DFT results

[WC] As2 Cu3 I2 Ta1 (Cmm2), under biaxial strain of +1.5% in the (010) plane: theoretical electronic band gap = 0.4 eV
[DFT (r2SCAN)] ZrWAlC (P3m1), P3m1 order with 33% unlike pairs: theoretical electronic band gap = 0.0 eV